First-principles data

Crystal	Symmetry	System	Method	Remark	Result
(100)-oriented CaNbO3 surface	Pnma, #62	film 8.5 angstroms in thickness	HSE06	-	near-Fermi-level density of states (DOS, window half-width ≈ 0.2 eV) 0.258 states/eV per atom
(100)-oriented S5Sc5Se surface	C2/m, #12	film 16.4 angstroms in thickness	r²SCAN+SOC	-	near-Fermi-level density of states (DOS, window half-width ≈ 0.2 eV) 0.362 states/eV per atom
(110)-oriented Mn4Nb5W surface	P4/mmm, #123	film 8.7 angstroms in thickness	HSE06	-	near-Fermi-level density of states (DOS, window half-width ≈ 0.2 eV) 0.550 states/eV per atom; spin polarisation of the electronic states near the Fermi level -17.84 %; largest local spin magnetic moment μ_spin 3.452 μB
(010)-oriented FeNi6Pd2 surface	C2/m, #12	film 3.6 angstroms in thickness	HSE03	-	near-Fermi-level density of states (DOS, window half-width ≈ 0.2 eV) 0.256 states/eV per atom; spin polarisation of the electronic states near the Fermi level -9.52 %; largest local spin magnetic moment μ_spin 3.498 μB
TiV2WN2	Imm2	(100) surface, 7.9 Å film	PBEsol	-	near-Fermi-level density of states (DOS, window half-width ≈ 0.2 eV) 0.926 states/eV per atom
(100)-oriented B2La2N3Ni2Y surface	I4/mmm, #139	film 5.5 angstroms in thickness	HISS	doubtful	near-Fermi-level density of states (DOS, window half-width ≈ 0.2 eV) 0.340 states/eV per atom
(110)-oriented AuMg2Sn surface	P4/mmm, #123	film 9.2 angstroms in thickness	HSE03+SOC	doubtful	near-Fermi-level density of states (DOS, window half-width ≈ 0.2 eV) 0.339 states/eV per atom
Sr2Au2Sb	Immm	-	mBEEF	-	near-Fermi-level density of states (DOS, window half-width ≈ 0.2 eV) 0.413 states/eV per atom
Au6Ba2MgSi	R-3m, #166	-	LDA	doubtful	near-Fermi-level density of states (DOS, window half-width ≈ 0.2 eV) 0.360 states/eV per atom
(10-10)-oriented Mo4Nb3W2 surface	P-3m1, #164	film 3.9 angstroms in thickness	r2SCAN	doubtful	near-Fermi-level density of states (DOS, window half-width ≈ 0.2 eV) 0.865 states/eV per atom
(11-20)-oriented CoFeNi2 surface	P-3m1, #164	film 3.7 angstroms in thickness	HSE06	doubtful: the run may have ended in a false, metastable or unconverged electronic or spin state	near-Fermi-level density of states (DOS, window half-width ≈ 0.2 eV) 0.267 states/eV per atom; spin polarisation of the electronic states near the Fermi level -9.53 %
CoMoNi2	Cmcm, #63	-	r2SCAN	-	near-Fermi-level density of states (DOS, window half-width ≈ 0.2 eV) 0.835 states/eV per atom
(101)-oriented Au4CaPd2 surface	I4/mmm, #139	film 8.4 angstroms in thickness	r²SCAN+SOC	doubtful	near-Fermi-level density of states (DOS, window half-width ≈ 0.2 eV) 0.351 states/eV per atom
UPS	P4/nmm	(100) surface, 14.8 Å film	r2SCAN	-	near-Fermi-level density of states (DOS, window half-width ≈ 0.2 eV) 0.712 states/eV per atom; spin polarisation of the electronic states near the Fermi level 74.24 %; largest local spin magnetic moment μ_spin 2.417 μB
Ge4Ir2Ni	-	slab model of the (001) surface, film thickness ~11 Å, plane indexed on the ordered lattice, Co replacing the outermost Ir atoms	r2SCAN	-	near-Fermi-level density of states (DOS, window half-width ≈ 0.2 eV) 0.519 states/eV per atom
Na2IrO4	C2/m	(001) surface, 10.4 Å film	r2SCAN	-	near-Fermi-level density of states (DOS, window half-width ≈ 0.2 eV) 0.513 states/eV per atom; spin polarisation of the electronic states near the Fermi level 99.83 %; largest local spin magnetic moment μ_spin 0.503 μB
AlB2	-	slab model of the (10-11) surface, thickness of about 10 Å, with substitution of the outermost Al by In	sX-LDA	-	near-Fermi-level density of states (DOS, window half-width ≈ 0.2 eV) 0.135 states/eV per atom
(110)-oriented AlLaZn surface	C2/m, #12	film 3.9 angstroms in thickness	r²SCAN+SOC	-	near-Fermi-level density of states (DOS, window half-width ≈ 0.2 eV) 1.197 states/eV per atom
PrCd2	P6/mmm	-	LDA (VWN)	-	near-Fermi-level density of states (DOS, window half-width ≈ 0.2 eV) 3.150 states/eV per atom; mean Fermi velocity ⟨v_F⟩ 0.907 10⁵ m/s; spin polarisation of the electronic states near the Fermi level 84.70 %; largest local spin magnetic moment μ_spin 2.325 μB
(110)-oriented Ba3Mg2 surface	P4/mmm, #123	film 9.1 angstroms in thickness	r²SCAN+SOC	-	near-Fermi-level density of states (DOS, window half-width ≈ 0.2 eV) 1.274 states/eV per atom
rock-salt SnAs	Fm-3m	(110) surface, 4.0 Å film	r²SCAN+rVV10	-	near-Fermi-level density of states (DOS, window half-width ≈ 0.2 eV) 0.738 states/eV per atom
(010)-oriented Pd5V surface	Cmmm, #65	film 17.1 angstroms in thickness	PBEsol	-	near-Fermi-level density of states (DOS, window half-width ≈ 0.2 eV) 1.007 states/eV per atom; spin polarisation of the electronic states near the Fermi level 26.39 %; largest local spin magnetic moment μ_spin 0.580 μB
Ti6C3N2	C2/m	(110) surface, 13.0 Å film	PBEsol	-	near-Fermi-level density of states (DOS, window half-width ≈ 0.2 eV) 0.467 states/eV per atom
(010)-oriented GeS5Sc6 surface	C2/m, #12	film 11.0 angstroms in thickness	PBEsol	-	near-Fermi-level density of states (DOS, window half-width ≈ 0.2 eV) 0.535 states/eV per atom
Au3Bi2Sb	-	slab model of the (100) surface, t_film ≈ 14 Å, surface ∥ parent {11-20}_hex, Pb replacing the outermost Bi	PBEsol	-	near-Fermi-level density of states (DOS, window half-width ≈ 0.2 eV) 0.436 states/eV per atom
Ti2NbGe2	P4/mbm	(100) surface, 13.6 Å film	HSE06	-	near-Fermi-level density of states (DOS, window half-width ≈ 0.2 eV) 0.509 states/eV per atom
(11-20)-oriented AuBaPd2 surface	R-3m, #166	film 4.6 angstroms in thickness	HISS	-	near-Fermi-level density of states (DOS, window half-width ≈ 0.2 eV) 0.466 states/eV per atom
CuNi	-	slab model of the (001) surface, thickness of about 12 Å, with substitution of the outermost Cu by Mn	HSE06	-	near-Fermi-level density of states (DOS, window half-width ≈ 0.2 eV) 0.182 states/eV per atom; spin polarisation of the electronic states near the Fermi level 21.05 %; largest local spin magnetic moment μ_spin 4.255 μB
(101)-oriented Bi2CoTi4 surface	I4/mcm, #140	film 6.5 angstroms in thickness	LDA	-	near-Fermi-level density of states (DOS, window half-width ≈ 0.2 eV) 1.254 states/eV per atom
(101)-oriented Ir3V2Zn surface	P4/mmm, #123	film 10.7 angstroms in thickness	rVV10	-	near-Fermi-level density of states (DOS, window half-width ≈ 0.2 eV) 0.850 states/eV per atom
(100)-oriented Ag3CaIn surface	I4mm, #107	film 4.1 angstroms in thickness	rev-vdW-DF2	doubtful	near-Fermi-level density of states (DOS, window half-width ≈ 0.2 eV) 0.446 states/eV per atom
Au4Ca5Pd	-	slab model of the (110) surface, around 8 Å in thickness	r2SCAN	-	near-Fermi-level density of states (DOS, window half-width ≈ 0.2 eV) 0.560 states/eV per atom